Computed values

Calculations on BeHg3Se3Te (#38) with LDA (remark: doubtful: it includes the strain energy of another functional's geometry) yield a heat of formation of -0.2 eV/atom.
Calculations on InAlS2 (Ima2) with rev-vdW-DF2 yield a heat of formation of -0.9 eV/atom.
With SevenNet-l3i5 (machine-learned potential), we obtain for PdPt4 (#12) a heat of formation of 0.0 eV/atom.
Calculations on Cs2TaOBr5 (I4mm) with HSE06 yield a heat of formation of -1.8 eV/atom.
With SCAN, we obtain for Ir4HgTl3 (#123) (remark: doubtful: it includes the strain energy of another functional's geometry) a heat of formation of 0.8 eV/atom.
Calculations on SnNS3 (R-3) with rev-vdW-DF2 yield a heat of formation of 0.1 eV/atom.
Calculations on BaLaAlO4 (#107) with vdW-DF-cx yield a heat of formation of -3.5 eV/atom.
Calculations on Hf3GeN2 (P63/mmc) with WC (remark: doubtful: it includes the strain energy of another functional's geometry) yield a heat of formation of -1.6 eV/atom.